reactant complex of the gas-phase ligand exchange Rh(EtCp)(chd) + AlH3 → RhH(chd) + AlH2(EtCp), singlet; chd: 1,3-cyclohexadiene / r2SCAN-D4//ωB97X-D3(BJ) (remark: not checked against measurements) / ΔH_298 with respect to the isolated reactants: -52.8 kJ mol⁻¹
product-side complex in the gas-phase protolytic ligand exchange GaF3 + HBr → GaBrF2 + HF, spin multiplicity 1 / PW6B95-D3(BJ)//ωB97X-D3(BJ) (remark: not checked against measurements) / ΔH_298 with respect to the isolated reactants: -92.8 kJ mol⁻¹